Calculations on tetragonal YRuSi [P4/nmm] with DFT (r2SCAN) yield a net magnetic moment μ of 0.00 μB per atom.
With DFT (r2SCAN), we obtain for tetragonal CaRhGe [P4/nmm] a V/N of 20.2 Å3/atom.